Simulation summary

| formula | symmetry | system | functional | remark | V/N [Å³/atom] |
|---|---|---|---|---|---|
| CdHg3ZnS5 | R3m | at 2 GPa | r²SCAN+D3(BJ) | - | 23 |
| Cd₅SSe₃Te | R3m | uniaxial strain ∥ [112̄0]: -2.4% | PET-MAD-S 1.6 (machine-learned potential) | - | 29 |
| HfTiAuCu | P4mm | - | r²SCAN+rVV10 | - | 17 |
| NaGaSe₂ | I4̄2d | - | B3LYP | doubtful: it relaxed to a cell whose proportions differ from the given one's by over 8% | 28 |